Computed values

cubic RhAl (space group Pm-3m, #221), substitutional C (C_Al) in the off-centre configuration
functional: DFT (PBEsol)
remark: it's magnetic in only some functionals
m_loc(C defect), sign relative to the total moment of the cell: 0.00 μB